{"formula": "monoclinic Ca2AsPO7", "sg": "Cm", "xc": "r2SCAN meta-GGA", "Vzz at the Ca nucleus [×10²¹ V/m²]": -2.50, "EFG asymmetry parameter η at the Ca site": 0.95, "absolute value of the nuclear quadrupole coupling constant of calcium [MHz]": 2.47, "highest nuclear quadrupole resonance frequency of calcium [MHz]": 0.478, "Vzz at the As nucleus [×10²¹ V/m²]": 17.8, "EFG asymmetry parameter η at the As site": 0.04}
{"formula": "tetragonal Ca2NiPt4Si3", "sg": "P-4m2", "xc": "r2SCAN meta-GGA", "Ni-site μ_spin magnitude (incl. SOC) [μ_B]": 0.19, "total spin mag. moment incl. SO coupling [μB per formula unit]": 0.22}
{"formula": "Rb2Tl3I5", "sg": "C2/m", "xc": "r2SCAN+rVV10", "computed lowest direct bandgap including spin-orbit interaction [eV]": 2.66}
{"formula": "orthorhombic TaCoAu", "sg": "Cmcm", "xc": "r2SCAN meta-GGA", "modulus of elasticity in shear [GPa]": 73.8, "Young's modulus of elasticity [GPa]": 196, "Poisson's ratio": 0.33, "theoretical density [g/cm³]": 15.9, "B [GPa]": 193, "universal anisotropy": 0.22}
{"formula": "La2Sc2Ge2O", "sg": "I4/mmm", "xc": "r2SCAN meta-GGA", "remark": "metallic, and in good metals electrons carry most of the heat", "ratio of bulk modulus to shear modulus": 1.48, "compressional wave velocity [km s⁻¹]": 5.20, "shear-wave speed cs [km s⁻¹]": 3.10, "average speed of sound [km s⁻¹]": 3.43, "T_Debye [K]": 365, "κ_min [W/mK]": 0.81}
{"formula": "monoclinic Ag2PdF7", "sg": "C2/c", "xc": "r2SCAN meta-GGA", "ΔE_hull [meV atom⁻¹]": 63, "crystal binding energy relative to isolated atoms [eV atom⁻¹]": 2.95, "theoretical density [g/cm³]": 4.95}
{"formula": "rhombohedral Cs3GaU3S8", "sg": "R-3m", "xc": "r2SCAN+rVV10 shifted to the HSE06 gap", "index of refraction at 589 nm for light polarized perpendicular to the c-axis": 1.73, "refractive index at 589 nm for light polarized along c": 2.26}
{"formula": "CdZn2PBr3", "sg": "Pm", "xc": "r2SCAN+rVV10", "me* at 11° from [101] [m_e]": 0.24, "electron effective mass along the b axis [m_e]": 0.27, "me* at 11° from [10−1] [m_e]": 0.28}
{"formula": "tetragonal FeIr4Zn2Sn", "sg": "P4/mmm", "xc": "r2SCAN meta-GGA", "elastic stiffness C11 [GPa]": 382, "elastic stiffness C12 [GPa]": 133, "elastic stiffness C13 [GPa]": 189, "elastic stiffness C33 [GPa]": 332, "elastic stiffness C44 [GPa]": 126, "elastic stiffness C66 [GPa]": 64.1}
{"formula": "cubic La2Mn2O7", "sg": "Fd-3m", "xc": "r2SCAN+U", "Vzz at the La nucleus [×10²¹ V/m²]": -20.4, "EFG asymmetry parameter η at the La site": 0.00, "absolute value of the nuclear quadrupole coupling constant of lanthanum [MHz]": 102, "highest nuclear quadrupole resonance frequency of lanthanum [MHz]": 21.8, "Vzz at the Mn nucleus [×10²¹ V/m²]": 1.73, "EFG asymmetry parameter η at the Mn site": 0.00}
{"formula": "monoclinic Ti3Pd4Zn2", "sg": "C2/m", "xc": "r2SCAN meta-GGA", "avg. Bader vol. (Ti) [Å³]": 10.0, "avg. Bader vol. (Pd) [Å³]": 19.2, "avg. Bader vol. (Zn) [Å³]": 14.5}
{"formula": "rhombohedral Au6Zn", "sg": "R-3m", "xc": "r2SCAN meta-GGA", "remark": "elastically unstable", "elastic stiffness C11 [GPa]": 161, "elastic stiffness C12 [GPa]": 144, "elastic stiffness C13 [GPa]": 121, "elastic stiffness C33 [GPa]": 200, "elastic stiffness C44 [GPa]": -4.4, "elastic stiffness C14 [GPa]": 8.1}
{"formula": "orthorhombic Li2PbCuF8", "sg": "Cmmm", "xc": "r2SCAN+U", "average volume per atom [Å³/atom]": 11.8}
{"formula": "tetragonal Ca5Pt2Ge", "sg": "I4/mcm", "xc": "r2SCAN meta-GGA", "reflectance (λ = 450 nm) [%]": 48, "reflectance (λ = 550 nm) [%]": 47, "reflectance (λ = 633 nm) [%]": 52, "reflectance (λ = 650 nm) [%]": 52}
{"formula": "orthorhombic HoPtSi", "sg": "Pnma", "xc": "r2SCAN meta-GGA", "ħω_p (intraband, unscreened) [eV]": 4.21, "lowest principal unscreened plasma frequency [eV]": 3.49, "position of the lowest plasmon resonance [eV]": 16.86, "solar energy absorption of an opaque layer [%]": 49, "daylight transmission at 10 nm thickness [%]": 34, "hyperbolic spectral bandwidth Δ(ħω) [eV]": 0.00}
{"formula": "rhombohedral NaRu(PO4)2", "sg": "R-3", "xc": "r2SCAN meta-GGA", "valence-band hole effective mass within the ab plane [m_e]": 4.5, "effective hole mass along the crystallographic c axis [m_e]": 23}